r2SCAN+rVV10 predicts that tetragonal Cu₂BeSnTe₄ in No. 82 has a highest principal lattice thermal conductivity (LTC) at 300 K from an r2SCAN phonon BTE calculation of 9.79 W m-1 K-1.
Experiment gives ZrO2 (phase not stated) an electronic permittivity of 4.8 (from refractive index squared). r2SCAN with independent particles and HSE06's gap predicts that monoclinic zirconia in No. 14 (gap: HSE06, wavelength: 589, thickness: 500) has a polarization anisotropy of the absorption onset of 0.56 eV, an absorption coefficient at 589 nm of 0.00 per μm, a maximum theoretical power conversion efficiency (PCE) of a solar absorber layer 500 nm thick of 0.0 %, an independent-particle electronic dielectric constant of 4.46 and an Abbe number of 40.3.